Computed values

compound  symmetry  functional  atomic volume [Å3/atom]
FeCo2NiPt2  Cmmm  DFT (r2SCAN)  12.7
NiPd2Sn6  P-3m1  DFT (r2SCAN)  21.8
Mg11HgB18O39  P3m1  DFT (r2SCAN)  9.2
Ti2Co3Ni3  P63/mmc  DFT (r2SCAN)  11.5